Calculated properties

Compound	Space group	Case	Method	Result
RbPbI3	Pm-3m	at 2 GPa	DFT (LDA)	length of lattice vector a 5.957 Å; volumetric mass density 5.288 g/cm³; average distance from each atom to its closest neighbor 3.226 Å
monoclinic Ni$_3$RuSi$_4$	Pm	(001) biaxial strain, ε$_∥$ = +1%, ε$_⊥$ = 0	DFT-PBE	average distance from each atom to its closest neighbor 2.337 Å; min. Si–1NN distance 2.315 Å; d$_{max}$ from Si to its first coordination shell 2.666 Å